First-principles data

PBE predicts that Ba3Ir4Sn4 (space group I-43m) has a formation energy from the elements of -0.47 eV/atom. r2SCAN gives Y2FeOs3 (space group R-3m) a computed bandgap of 0.00 eV. PBE predicts that CrAsS4 (space group P2/m) has a magnetization M of 0.33 μB per atom. r2SCAN predicts that Heusler Pd2ZrAl (space group Fm-3m) has a V/N of 16.6 Å3/atom. r2SCAN+U predicts that MgMnAlO4 (space group Imma) has a V/N of 10.1 Å3/atom. PBE predicts that CsRbTeO3 (space group P63) has a magnetization M of 0.00 μB per atom. r2SCAN gives CaFe2Cl6 (space group P-31m) (remark: the magnetic order is undecided) a magnetization M of 0.00 μB per atom. r2SCAN fit to orders predicts that CuFeO2 (space group Pna21) (transition: Néel) has a θ_CW (fit to energies of magnetic configurations) of -1219 K, a spin-wave bandwidth (total-energy mapping method) of 125 meV and a magnon speed from a fit to the energies of magnetic configurations of 36.4 km/s. r2SCAN predicts that PbCu2O2 (space group C2/c) has a magnetization M of 0.00 μB per atom. r2SCAN+rVV10 gives BaMnSbAs (space group Imm2) a ρ of 5.85 g/cm3, an energy above the convex hull of competing phases of 14 meV atom⁻¹ and a cohesive energy of the solid of 3.83 eV/atom. r2SCAN gives AgI (space group Pmmn) a magnetization M of 0.00 μB per atom. PBE gives CdAs2O6 (space group P-31m) a computed min. direct gap of 2.30 eV. r2SCAN+rVV10 predicts that Rb2TlAuS2 (space group C2) has a V/N of 32.8 Å3/atom. r2SCAN+U+rVV10 predicts that WSF4 (space group Pca21) has a formation energy from the elements of -2.23 eV/atom. r2SCAN gives GdZrH4 (space group P4/mmm) a bulk modulus B_0 of 106 GPa. r2SCAN gives Ba2IrSi5 (space group Amm2) a computed bandgap of 0.00 eV.